amorphous InGaZnO_x (In/Ga/Zn molar ratio 2/1/1), O atom (bonded to 1 In, 2 Ga and 1 Zn; 2.55 Å from the defect) at an O vacancy holding two H (charge +2; as one H on metal and a hydroxyl; the missing O was bonded to 2 Ga and 1 Zn; nearest metals Ga at 1.8 Å, Ga at 1.9 Å, Zn at 2.1 Å, Ga at 2.5 Å and Ga at 3.7 Å); DFT (r2SCAN) (remark: such values missed their lab check; a learned potential made the glass; the sign means little, as η is near 1); ¹⁷O C_Q: 3.80 MHz; quadrupole asymmetry parameter η: 0.94
a-InGaZnO4 at a low density of 5.53 g/cm³, O atom (bonded to 2 In and 2 Zn; 3.44 Å from the defect) at an O vacancy (charge +2; the missing O was bonded to 3 In and 1 Zn; nearest metals In at 2.2 Å, In at 2.4 Å, In at 2.8 Å, In at 3.3 Å and Zn at 3.5 Å); DFT (r2SCAN) (remark: such values missed their lab check; a learned potential made the glass; includes a lasting rearrangement of the glass; the sign means little, as η is near 1); ¹⁷O C_Q: -1.15 MHz; quadrupole asymmetry parameter η: 0.93
amorphous InGaZnO_x (In/Ga/Zn molar ratio 10/1/1), O atom (bonded to 4 In; 3.13 Å from the defect) at an O vacancy holding one H (charge +1; as H on metal; the missing O was bonded to 4 In; nearest metals In at 2.2 Å, In at 2.2 Å, In at 2.3 Å, In at 2.3 Å and In at 3.4 Å); LAK on r2SCAN geometries (remark: such values missed their lab check; a learned potential made the glass); ¹⁷O C_Q: -1.70 MHz
am-In2O3, O atom (bonded to 3 In; 3.62 Å from the defect) at an O vacancy (charge 0; the missing O was bonded to 3 In; nearest metals In at 1.7 Å, In at 2.1 Å, In at 2.3 Å, In at 3.3 Å and In at 4.0 Å); DFT (r2SCAN) (remark: such values missed their lab check; a learned potential made the glass; the structure isn't a minimum in HSE06; it may ionize in a larger cell); ¹⁷O C_Q: 4.07 MHz; quadrupole asymmetry parameter η: 0.41
amorphous InGaZnO_x (In/Ga/Zn molar ratio 3/1/2), O atom (bonded to 2 In and 2 Zn; 3.08 Å from the defect) at an O vacancy (charge 0; the missing O was bonded to 1 In, 1 Ga and 2 Zn; nearest metals Ga at 1.8 Å, Zn at 1.9 Å, Zn at 2.4 Å, In at 2.5 Å and In at 3.4 Å); LAK on r2SCAN geometries (remark: such values missed their lab check; a learned potential made the glass); ¹⁷O C_Q: 2.04 MHz
amorphous In-Ga-O with In:Ga = 3:1, O atom (bonded to 3 In; 2.95 Å from the defect) at an O vacancy (charge +2; the missing O was bonded to 2 In and 1 Ga; nearest metals In at 2.1 Å, Ga at 2.4 Å, In at 2.8 Å, In at 3.1 Å and In at 3.5 Å); DFT (r2SCAN) (remark: such values missed their lab check; a learned potential made the glass; includes a lasting rearrangement of the glass); ¹⁷O C_Q: 6.13 MHz; quadrupole asymmetry parameter η: 0.30
amorphous In-Ga oxide (In:Ga = 1:1), O atom (bonded to 3 Ga; 2.74 Å from the defect) at an O vacancy (charge 0; the missing O was bonded to 1 In and 2 Ga; nearest metals Ga at 1.6 Å, In at 1.6 Å, Ga at 2.7 Å, Ga at 3.0 Å and In at 3.2 Å); HSE06 on r2SCAN geometries (remark: such values missed their lab check; a learned potential made the glass); ¹⁷O C_Q: 6.30 MHz
amorphous Ga-Zn oxide (Ga:Zn = 1:1), O atom (bonded to 2 Ga and 1 Zn; 3.18 Å from the defect) at an O vacancy (charge +2; the missing O was bonded to 1 Ga and 3 Zn; nearest metals Zn at 2.0 Å, Zn at 2.3 Å, Zn at 2.5 Å, Ga at 3.2 Å and Ga at 3.2 Å); HSE06 on r2SCAN geometries (remark: such values missed their lab check; a learned potential made the glass; includes a lasting rearrangement of the glass); ¹⁷O C_Q: 5.75 MHz